GAM predicts that Pb2SnFe2V (Amm2, #38) has a mean density of states in a window of roughly ±0.4 eV centred on E_F of 0.835 states/eV per atom, a spin polarization around the Fermi energy of -10.83 % and a maximum local spin moment of 2.674 μ_B. DFT-PBEsol gives the neutral uranium vacancy (VU) (18-fold site) in U3Si2C2 (I4/mmm, #139) (35-site supercell, all Δμ = 0 relative to the elemental phases) a formation enthalpy of 4.1 eV. DFT-PBEsol predicts that a substitutional boron impurity at the carbon site (BC) (site 4 of 6) in AlTa2Zr2C3 (P3m1, #156) (1 out of 24) has a mean density of states in a window of roughly ±0.4 eV centred on E_F of 0.320 states/eV per atom. DFT-r2SCAN gives an Al2CuRu3(10-10) slab (P-3m1, #164) (3.6-Å-thick slab) an E_vac − E_F of 4.5 eV.